Calculated properties

TASK gives ScGe2SbTe5 [P3m1, trigonal] (pressure: 3 GPa) a calculated electronic band gap of 0.15 eV.
HSE06 hybrid DFT predicts that HgSiSe [P3m1, trigonal] (pressure: 2 GPa) has a calculated electronic band gap of 0.00 eV.
r²SCAN0 gives C14H8O2 [P21/c] (at 1 GPa) a calculated electronic band gap of 3.95 eV.
HSE06 hybrid DFT predicts that Cu3AsSeS3 [Aem2, orthorhombic] (remark: doubtful) has a calculated electronic band gap of 0.42 eV.
rMS-RPBEl predicts that ordered NaMg0.5Hg0.5F3 [R3, rhombohedral] (R3 configuration, 100% heteroatomic pairs) has a calculated electronic band gap of 3.34 eV.
vdW-DF-C09 predicts that W3NbS4Se4 [Imm2, orthorhombic] (under uniaxial strain of +3% in the [001] direction, other dimensions fixed) has a calculated electronic band gap of 0.00 eV.
HSE06 hybrid DFT gives Al3Cu2Y [P6/mmm, hexagonal] a calculated electronic band gap of 0.00 eV.
M08-HX predicts that HgYCsSe3 [Cmcm, orthorhombic] (uniaxial strain ∥ [010]: +1.5%) has a calculated electronic band gap of 4.54 eV. Experiment gives unstrained HgYCsSe3 (orthorhombic, Cmcm) a band gap of 2.54 eV (single crystal, (001) face, measured on (001) crystal face).